DFT results

grain boundary diffusion of O along the Σ5 (310)[001] symmetric tilt grain boundary in fcc Au by PBEsol (remark: the same calculation in r2SCAN missed its lab check) => Q = E<sub>f</sub> + E<sub>m</sub> along [001] (E<sub>f</sub> = 0 if no defect must form) 0.23 eV, Q = E<sub>f</sub> + E<sub>m</sub> along [1-30] (E<sub>f</sub> = 0 if no defect must form) 0.69 eV, minimum activation energy over directions, referenced to bulk diffusion -0.39 eV, E<sub>a</sub>,gb(min) − E<sub>a</sub>,bulk + ΔE<sub>seg</sub> -1.15 eV
wurtzite AlN, (Zr<sub>Al</sub>–C<sub>N</sub>) defect complex, charge +1, spin 1/2, about C3v symmetry, nucleus: Al with 4 N at 1.89 Å, 4.26 Å from the atom with the most spin, mean of 6 alike by PBEsol on HSE06 geometries => ²⁷Al C<sub>Q</sub> 1.12 MHz, spin density integrated over the atom's Voronoi cell 0.003 electrons
polar orthorhombic (Pca21) HfO2 with Sr on 6.25% of the cation sites and Ta on 12.5% of the cation sites, stress-free, one quasi-random Hf26Ta4Sr2O64 cell by HSE06 (remark: not checked against measurements) => bulk modulus (Voigt–Reuss–Hill average) 187 GPa, VRH shear modulus 100 GPa
amorphous In-Zn-O with In:Zn = 5:1, O atom (bonded to 2 In and 2 Zn; 2.98 Å from the defect) at interstitial H (charge -1; as H on metal; nearest metals In at 1.8 Å, In at 2.3 Å, In at 2.5 Å, In at 3.1 Å and In at 3.1 Å) by HSE06 on r2SCAN geometries (remark: such values missed their lab check; a learned potential made the glass; usually not the lowest form at this charge; includes a lasting rearrangement of the glass; the sign means little, as η is near 1) => ¹⁷O C_Q -2.77 MHz